DFT results

| formula | space group | system | functional | remark | result |
|---|---|---|---|---|---|
| bare Si(100), with buckled dimers (p(2×2)) | - | surface Si atom (bonded to H and 3 Si; 0.3 Å below the adsorbate-free surface's top heavy atom) beside reacted HF (split into F (on Si) and H (on Si)), coverage 0.85 per nm² | r2SCAN ΔSCF on r2SCAN+rVV10 geometries | other products may be lower | silicon 2p3/2 ionisation energy referred to the adsorbate-free surface's vacuum level after calibration against a single measured line 104.31 eV; ΔBE(Si 2p3/2) vs. the substrate peak 0.07 eV; initial-state contribution to the Si 2p3/2 core-level shift relative to the substrate peak -0.21 eV; ΔBE_final(Si 2p3/2) vs. substrate peak 0.28 eV |
| YRhB4 | Pbam | r2SCAN structure, axes c < a < b | r2SCAN with spin–orbit coupling | - | ⟨v_F⟩ 3.96 ×10⁵ m/s |
| β-Si3N4 | - | N_Si center, spin-polarized, total moment 1 μB at charge state 0 and 0 μB at charge state -1, not the lowest-energy structure but a metastable one at charge state 0 | HSE06 | - | generalised configuration coordinate offset ΔQ between the 0 and -1 charge states 0.98 amu^½ Å; peak atomic displacement for the 0/-1 charge-state pair 0.10 angstrom |
| one Ni atom on free-standing pristine monolayer 1T-TiS2 | - | at the transition state for passing through | r2SCAN+rVV10 | - | E_def of the sheet 1.95 eV |
| amorphous In-Ga-Zn oxide (In:Ga:Zn = 1:1:4) | - | Zn atom (bonded to 4 O; 2.92 Å from the defect) at an O vacancy (charge +2; the missing O was bonded to 2 In and 2 Zn; nearest metals Zn at 2.4 Å, In at 2.4 Å, In at 2.4 Å, Zn at 2.9 Å and Zn at 3.4 Å) | r2SCAN | such values missed their lab check; a learned potential made the glass | ⁶⁷Zn quadrupole coupling C_Q (eQV_zz/h) -19.9 MHz; η_Q 0.65 |
| CHCHCO adsorbed on the Rh(111) surface | - | - | rev-vdW-DF2 | this method missed its lab check | formation energy relative to CH4(g), H2O(g) and H2(g) 3.23 eV |
| SiHCl3 adsorbed on fluorinated β-Ga2O3(010), with 2.9 terminal F and 8.7 bridging F per nm² | - | coverage 0.73 per nm², reacted: split into SiHFCl2 (with F from the surface, on Ga) and Cl (on Ga), 1 Si-Cl bond opened | r2SCAN+rVV10 | not checked against measurements; the surface is metastable, as it has a lower form; other products may be lower | energy change on reactive adsorption of the gas-phase molecule (negative if exothermic) -1.67 eV |
| amorphous SiO2 | - | one NH3 molecule, at one cell's bottleneck, in a ring of 10 Si and 10 O atoms, centred 2.48 Å from the nearest atom of the undisturbed glass, closest contact H to O 2.11 Å | rev-vdW-DF2 on r2SCAN+rVV10 geometries | not checked against measurements; a learned potential made the glass; a lower path may be missing | E_a for permeation (highest transition state on the easiest route through the glass vs. the free gas) 0.11 eV; diffusion barrier (highest point on the lowest-barrier path through the glass, relative to the lowest-energy site) 0.86 eV |
| cubic Mo | Im-3m, No. 229 | [0-11] step (for a miscut toward (100)) on the (211) surface, obtained from the unreconstructed stepped (311) surface with single-layer steps and 7.2 Å terraces | PBEsol | the same calculation in r2SCAN+rVV10 missed its lab check; depends on the convention for the terraces' area, here their perpendicular projection | step energy per repeat unit along the edge 444 meV; E_step per unit length 100.3 meV/Å |
| SiO2 on the Si3N4 substrate | - | N atom (bonded to 3 Si at 1.70 to 1.79 Å; 3.4 Å from the defect's centre; 3.7 Å into the amorphous Si3N4 from the interface) at a Si dangling bond (backed by two N and one O) (charge 0; spin moment 1 μB; 0.7 Å into the amorphous Si3N4 from the interface) in a stack | HSE06 ΔSCF | atoms' shifts narrowly missed their lab check; one small model of the interface; the mean of any spin-split line | ΔE_B(N 1s) relative to the same atom in the defect-free system 0.00 eV |
| cubic diamond (C) | - | Au_C center, ground-state configuration in each charge state | DD-r2SCAN | the spin is unsure | acceptor ionization energy (-1/0) 3.69 eV; pressure coefficient of the (0/-1) charge transition level with respect to the valence band edge 4 meV/GPa; pressure coefficient of the (0/-1) transition level relative to the conduction band, as depth below the CBM 2 meV/GPa |
| HF adsorbate on the Ni/Si-terminated NiSi(111) facet | - | - | detailed balance with unit sticking on optB88-vdW//rev-vdW-DF2 | the same calculation in rev-vdW-DF2 missed its lab check on binding energies | log10 of the rate constant for desorption in s⁻¹ at 200 °C 11.5; log10 of the rate constant for desorption in s⁻¹ at 300 °C 11.8; log10 of the rate constant for desorption in s⁻¹ at 400 °C 12.0 |
| borophosphosilicate glass with three B and two P to 14 Si (modelled as Si28B6P4O75) | - | reaction P=O + H2O → P(OH)-OH of one molecule with one P=O bond, at one 1.45 Å bond picked for a low transition state, with the attacked P bonded to 4 O, and the double bond's O to 1 P, at the transition state | r2SCAN+rVV10 | the glass is a bond-switching model; other bonds change too; the highest of 2 saddles; a higher saddle may lie on the way | distance from the attacked P to the double bond's O 1.58 Å; distance between the attacked P and the O of the molecule 1.84 angstrom; O–H distance (O from the molecule, H the transferred atom) 2.09 angstrom; distance from the double bond's O to the transferred H 0.97 Å |
| a-InGaZnO4 model prepared by cooling at 3 K/ps | - | O atom (bonded to 1 In, 1 Ga and 1 Zn; 3.31 Å from the defect) at an O vacancy (charge 0; the missing O was bonded to 2 In, 1 Ga and 1 Zn; nearest metals Zn at 1.5 Å, In at 1.9 Å, Ga at 2.1 Å, In at 3.0 Å and Ga at 3.6 Å) | r2SCAN | such values missed their lab check; a learned potential made the glass; includes a lasting rearrangement of the glass | ¹⁷O NMR quadrupolar coupling parameter C_Q 4.50 MHz; η_Q 0.19 |
| Si-terminated fluorite NiSi2(111) roughened by 0.25 monolayer of its own atoms on random lattice sites | - | mean over 2 realizations, cleaved with the outermost layer 0.78 Å above the underlying (Ni) layer, in-plane cell area 151 Å² | r2SCAN | not checked against measurements | share of surface-reflected electrons that conserve k∥ 0.68; electron band-switching probability on reflection 0.31 |
| Al7BN8 | Cm | As on B's site, an ordered alloy | HSE06 | the host's gap may be too narrow | ε(0/+2) − E_v 2.61 eV; E_c − ε(0/+2) 2.45 eV; ε(-2/0) − E_v 3.85 eV; E_c − ε(-2/0) 1.20 eV |
| bare TiN(100) | - | reaction SiMe2(nBu)(NMe2) → C8H20NSi* + H* (by C-H scission, on the surface's metal atoms; SiMe2(nBu)(NMe2) = butyl(dimethylamino)dimethylsilane), 1.16 nm² cell | r2SCAN+rVV10 | this method missed its lab check on barriers; crowded by its periodic images | activation barrier relative to the adsorbed state 1.52 eV; transition-state energy relative to the separated reactants -0.01 eV |
| isolated neutral N–Ta atom pair | - | head-on approach along the lowest potential curve found, at the stated c.m. energy | scalar-relativistic ωB97M-V | not checked against measurements | turning-point distance for a collision energy of 300 eV 0.658 angstrom; turning-point distance for a collision energy of 1000 eV 0.4573 angstrom; turning-point distance for a collision energy of 3000 eV 0.3081 angstrom |
| zinc blende AlAs | - | Fe_i center, charge q = 0, 2S = 2 | PBEsol (partly with r2SCAN force constants) + T-matrix and Boltzmann transport | the same calculation in r2SCAN missed its lab check; leaves out scattering by the defect's spin or reorientation | κ_lat(300 K) at a defect concentration of 1×10¹⁷ cm⁻³ 70.5 W/m·K; κ_L at 300 K with 1 × 10¹⁸ defects/cm³ 69.7 W/m·K; lattice heat conductivity for 1 × 10¹⁹ defects per cubic centimeter at 300 K 63.3 W/m·K; κ_L at 300 K with 1 × 10²⁰ defects/cm³ 38.5 W/m·K; lattice thermal conductivity at 300 K for a defect concentration of 1 × 10²¹ cm⁻³ 14.8 W/m·K |
| gas-phase reaction Al(iPr-amd)(CH3)2 → Al(CH3)3 + CH3CH(CH3)NCNCH(CH3)CH3 | - | iPr-amd: N,N'-diisopropylacetamidinate | r2SCAN-D4//PBE0-D3(BJ) | the same calculation in ωB97M-V missed its lab check on main-group barriers; the saddle lies below the separated products; a bond opens before this saddle, over an unknown barrier | ΔH‡_298 (single step) 228.8 kJ mol⁻¹ |
| elementary reaction Hf(N(CH3)2)4(ad) → Hf(N(CH3)2)3(ad) + N(CH3)2(ad) on HfN(100) (Hf/N-terminated) | - | - | harmonic transition-state theory on optB88-vdW//rev-vdW-DF2 | the same calculation in rev-vdW-DF2 missed its lab check on barriers; the program warned about an electronic state | log10 k_f(200 °C) in s⁻¹ 6.8; log10 k_f(300 °C) in s⁻¹ 7.9; log10 k_f(400 °C) in s⁻¹ 8.7; log10 of the site-normalized backward rate constant in s⁻¹ at unit coverages, 300 °C 3.2; log₁₀ of the surface reaction probability per collision from the gas phase at 300 °C 0.0 |
| gas-phase dissociation HfCl3(NHMe)⁻ → HfCl3⁻ + NHMe | - | - | ωB97M-V//ωB97X-D3(BJ) | not checked against measurements | energy of dissociation at 0 K 3.72 eV |
| Al silicate Al-O scission by HF with H3O⁺ (aqueous, cluster model Al(OH)2(H2O)-OSi(OH)3) | - | with 3 extra waters treated explicitly, 1 mol L⁻¹ preassembled etchant, metal first coordinates the incoming group | ωB97M-V/SMD//B3LYP-D4 | this method missed its lab check; the change with temperature is unreliable; the metal has fewer neighbors than in many solids, so may react far more easily than its film; the metal may hold too few waters; ωB97M-V's barriers on metals are below measured ones; forms with a further bridge, which can be much lower, were left out | overall free-energy barrier ΔG‡ (80 °C, largest climb from the reactants or any earlier minimum) 78.5 kJ mol⁻¹; log10(k_Eyring/s⁻¹) per bond at 80 °C with 1 mol/L pre-associated etchant 1.3 |
| one Sn atom on free-standing monolayer InSe with one Se vacancy in the upper face | - | where it lands from above, in a periodic sheet of 63 atoms | HSE06+rVV10 on r2SCAN+rVV10 geometries | - | highest occupied level relative to vacuum on the atom side -5.92 eV; lowest unoccupied level relative to vacuum on the atom side -4.81 eV |